DFT results

With r2SCAN with HSE06 band edges, we obtain for a N vacancy in Mg$_2$N$_3$V in Cmc2$_1$, no. 36 (8b site (0.15, 0.18, 0.58)) (remark: further charges may be stable) a unpaired electrons (charge +2) of 1, a unpaired electrons (charge +1) of 0.00 and a unpaired electrons (charge 0) of 1.
With r2SCAN with HSE06 band edges, we obtain for a Cr substitutional on Zn in AlLa$_3$S$_7$Zn in P6$_3$, no. 173 (remark: further charges may be stable) a unpaired electrons (charge +1) of 3, a unpaired electrons (charge -1) of 5 and a unpaired electrons (charge -2) of 4.
Calculations on Mg on Li's site in Li7TaO6 in R3 (site 3a at 0 0 0) with r2SCAN with HSE06 band edges (remark: further charges may be stable) yield a unpaired electrons (charge +1) of 0.00 and a unpaired electrons (charge 0) of 1.
With r2SCAN with HSE06 band edges, we obtain for a S substitutional on O in cubic Dy$_2$O$_3$ (remark: further charges may be stable) a unpaired electrons (charge +4) of 0.00, a unpaired electrons (charge +2) of 0.00, a unpaired electrons (charge 0) of 0.00 and a unpaired electrons (charge -1) of 1.
With r2SCAN with HSE06 band edges, we obtain for a N-on-Al antisite in Al$_3$NO$_3$ in R-3m, no. 166 (Wyckoff position 6c at (0, 0, 0.37)) (remark: further charges may be stable) a unpaired electrons (charge 0) of 0.00, a unpaired electrons (charge -1) of 1, a unpaired electrons (charge -2) of 2, a unpaired electrons (charge -3) of 1 and a unpaired electrons (charge -4) of 0.00.
Calculations on a Cu vacancy in CuRb$_2$Se$_4$Ta in Fddd, no. 70 with r2SCAN+rVV10 with HSE06 band edges (remark: further charges may be stable) yield a unpaired electrons (charge 0) of 1 and a unpaired electrons (charge -1) of 0.00.
Calculations on a Sn substitutional on In in InO$_3$Pr in Pnma, no. 62 with r2SCAN with HSE06 band edges (remark: further charges may be stable) yield a unpaired electrons (charge +1) of 0.00 and a unpaired electrons (charge 0) of 1.
With r2SCAN+rVV10 with HSE06 band edges, we obtain for interstitial Sc in ScSb3Te6 in R-3m (remark: further charges may be stable) a unpaired electrons (charge +3) of 0.00, a unpaired electrons (charge +2) of 1 and a unpaired electrons (charge +1) of 0.00.
With r2SCAN with HSE06 band edges, we obtain for the La self-interstitial in LaO$_4$Ta in Cmc2$_1$, no. 36 (remark: further charges may be stable; The perfect crystal gains by a distortion that a defect or a carrier set off in another calculation, so it is probably unstable at 0 K, and these numbers are for the undistorted form) a unpaired electrons (charge +3) of 0.00 and a unpaired electrons (charge +2) of 1.
With r2SCAN+rVV10 with HSE06 band edges, we obtain for V on Si's site in Ba2SiSe4 in P21/m a unpaired electrons (charge +1) of 0.00, a unpaired electrons (charge 0) of 1, a unpaired electrons (charge -1) of 2 and a unpaired electrons (charge -2) of 3.
With r2SCAN+rVV10 with HSE06 band edges, we obtain for Sb vacancy in Ba3Sr3Sb2N2 in P63/mmc (site 2a at 0 0 0) (remark: further charges may be stable) a unpaired electrons (charge +2) of 1 and a unpaired electrons (charge +1) of 0.00.
With r2SCAN with HSE06 band edges, we obtain for interstitial Ti in tetragonal O$_2$Zr (remark: further charges may be stable) a unpaired electrons (charge +4) of 0.00, a unpaired electrons (charge +2) of 2, a unpaired electrons (charge +1) of 1 and a unpaired electrons (charge 0) of 0.00.
With r2SCAN+rVV10 with HSE06 band edges, we obtain for a Mg substitutional on Sc in InS$_3$Sc in Cmc2$_1$, no. 36 a unpaired electrons (charge +1) of 0.00, a unpaired electrons (charge 0) of 1 and a unpaired electrons (charge -1) of 0.00.
With r2SCAN with HSE06 band edges, we obtain for interstitial H in alpha-AlF3 in R-3c a unpaired electrons (charge +1) of 0.00, a unpaired electrons (charge 0) of 1 and a unpaired electrons (charge -1) of 0.00.
Calculations on a Ba substitutional on In in zinc-blende InP in F-43m, no. 216 with r2SCAN+rVV10 with HSE06 band edges yield a unpaired electrons (charge +1) of 0.00, a unpaired electrons (charge 0) of 1 and a unpaired electrons (charge -1) of 0.00.
Calculations on a Cl substitutional on O in CaO$_7$P$_2$Pd in Imma, no. 74 (Wyckoff position 16j (0.22, 0.14, 0.44)) with r2SCAN with HSE06 band edges yield a unpaired electrons (charge +1) of 0.00 and a unpaired electrons (charge 0) of 1.
With r2SCAN with HSE06 band edges, we obtain for a N-on-B antisite in BLi$_3$N$_2$ in P2$_1$/c, no. 14 a unpaired electrons (charge +2) of 0.00, a unpaired electrons (charge +1) of 1, a unpaired electrons (charge 0) of 0.00, a unpaired electrons (charge -1) of 1, a unpaired electrons (charge -2) of 2 and a unpaired electrons (charge -3) of 1.
With r2SCAN with HSE06 band edges, we obtain for Ca on Y's site in Y2(CO3)3 in I213 (remark: further charges may be stable) a unpaired electrons (charge 0) of 1 and a unpaired electrons (charge -1) of 0.00.
Calculations on Ca on Mo's site in scheelite-type CaMoO4 in I41/a with r2SCAN with HSE06 band edges yield a unpaired electrons (charge +3) of 1, a unpaired electrons (charge +2) of 2, a unpaired electrons (charge +1) of 1, a unpaired electrons (charge 0) of 0.00, a unpaired electrons (charge -1) of 1 and a unpaired electrons (charge -2) of 0.00.
With r2SCAN with HSE06 band edges, we obtain for a B substitutional on Si in titanite-type AlCaFO$_4$Si (remark: further charges may be stable) a unpaired electrons (charge 0) of 1 and a unpaired electrons (charge -1) of 0.00.
With r2SCAN with HSE06 band edges, we obtain for an Al substitutional on Si in BaHfO$_9$Si$_3$ in P-6c2, no. 188 (remark: further charges may be stable) a unpaired electrons (charge 0) of 1 and a unpaired electrons (charge -1) of 0.00.
With r2SCAN with HSE06 band edges, we obtain for a Zn substitutional on Mg in sellaite (F$_2$Mg) (remark: further charges may be stable) a unpaired electrons (charge +1) of 1, a unpaired electrons (charge 0) of 0.00 and a unpaired electrons (charge -2) of 0.00.
Calculations on interstitial H in antifluorite Cl$_6$K$_2$Pt in Fm-3m, no. 225 with r2SCAN+rVV10 with HSE06 band edges yield a unpaired electrons (charge +1) of 0.00, a unpaired electrons (charge 0) of 1 and a unpaired electrons (charge -1) of 0.00.
Calculations on an Al-on-Nb antisite in monoclinic AlNbO$_4$ in C2/m, no. 12 with r2SCAN with HSE06 band edges yield a unpaired electrons (charge +2) of 0.00, a unpaired electrons (charge +1) of 1, a unpaired electrons (charge -1) of 1 and a unpaired electrons (charge -2) of 0.00.